Simulation summary

Ba2Ag2TeSe2 [C2/m]
functional: r²SCAN+rVV10
elastic constant C44: 8.6 GPa
elastic constant C55: 15.6 GPa
elastic constant C66: 24.8 GPa
elastic constant C15: -1.4 GPa
elastic constant C25: 3.5 GPa
elastic constant C35: -7.4 GPa

La₂IrSn₃ [Cm]
functional: r2SCAN
elastic constant C44: 32.0 GPa
elastic constant C55: 19.3 GPa
elastic constant C66: 30.7 GPa
elastic constant C15: -5.8 GPa
elastic constant C25: 9.5 GPa
elastic constant C35: -2.5 GPa

CaMg₂Ag₂ [I4/mmm]
functional: r2SCAN
elastic constant C11: 49.7 GPa
elastic constant C12: 46.7 GPa
elastic constant C13: 40.2 GPa
elastic constant C33: 80.5 GPa
elastic constant C44: 18.4 GPa
elastic constant C66: 29.0 GPa

Hf₃MnN [Cmcm]
functional: r2SCAN
elastic constant C44: 92.9 GPa
elastic constant C55: 88.0 GPa
elastic constant C66: 103 GPa

Sr₂PdZn₃ [Pmm2]
functional: r2SCAN
elastic constant C44: 15.9 GPa
elastic constant C55: 18.3 GPa
elastic constant C66: 17.9 GPa

ZnMnF₄ [C2/c]
functional: r²SCAN+U
elastic constant C46: 3.0 GPa

Cr2AlC [R-3m]
functional: r2SCAN
elastic constant C11: 279 GPa
elastic constant C12: 101 GPa
elastic constant C13: 61.5 GPa
elastic constant C33: 308 GPa
elastic constant C44: 96.4 GPa
elastic constant C14: 21.7 GPa

AuAsO₄ [C2/c]
functional: r2SCAN
elastic constant C11: 75.6 GPa
elastic constant C12: 21.5 GPa
elastic constant C13: 32.0 GPa
elastic constant C22: 23.6 GPa
elastic constant C23: 23.9 GPa
elastic constant C33: 69.4 GPa

TbRh₂Si₂ [I4/mmm]
functional: r2SCAN
elastic constant C11: 276 GPa
elastic constant C12: 136 GPa
elastic constant C13: 100 GPa
elastic constant C33: 272 GPa
elastic constant C44: 99.5 GPa
elastic constant C66: 135 GPa

Mg₂ScHf₃N₆ [C2/m]
functional: r2SCAN
elastic constant C46: 22.7 GPa

MnC₆O₆N₂H₆S₂F₆ [P1̄]
functional: r²SCAN+U+rVV10
elastic constant C11: 30.1 GPa
elastic constant C12: 12.9 GPa
elastic constant C13: 6.7 GPa
elastic constant C22: 26.6 GPa
elastic constant C23: 6.0 GPa
elastic constant C33: 20.8 GPa

AgGa₉Al₂ [C2/m]
functional: r2SCAN
elastic constant C46: 14.2 GPa

C16H13N3S [P-1]
functional: r²SCAN+rVV10
elastic constant C24: 0.5 GPa
elastic constant C25: -0.9 GPa
elastic constant C26: 2.6 GPa
elastic constant C34: -3.2 GPa
elastic constant C35: 0.1 GPa
elastic constant C36: 1.0 GPa

SrLa₂ZnO₅ [I4/mcm]
functional: r2SCAN
elastic constant C11: 184 GPa
elastic constant C12: 76.8 GPa
elastic constant C13: 74.6 GPa
elastic constant C33: 194 GPa
elastic constant C44: 40.7 GPa
elastic constant C66: 58.5 GPa

hafnium tritelluride [Cmcm]
functional: r²SCAN+rVV10
remark: elastically unstable
elastic constant C11: 128 GPa
elastic constant C12: 9.1 GPa
elastic constant C13: 16.8 GPa
elastic constant C22: 44.3 GPa
elastic constant C23: 15.1 GPa
elastic constant C33: 88.4 GPa

Ca₂PbI₆ [R3̄m]
functional: r²SCAN+rVV10
elastic constant C11: 30.1 GPa
elastic constant C12: 9.4 GPa
elastic constant C13: 7.9 GPa
elastic constant C33: 19.3 GPa
elastic constant C44: 5.6 GPa
elastic constant C14: -1.6 GPa